Simulation summary

When Hf$_2$C (space group P-3m1, no. 164) is calculated with GGA-PBEsol, the single-crystal elastic constant C33 is 273.3 GPa, the single-crystal elastic constant C44 is 32.48 GPa, the ν$_H$ is 0.290, the polycrystalline longitudinal sound velocity is 4.294 km/s, the transverse wave speed c$_T$ in a polycrystalline solid is 2.335 km/s and the Debye temperature Θ$_D$ from the average sound velocity is 307.3 K.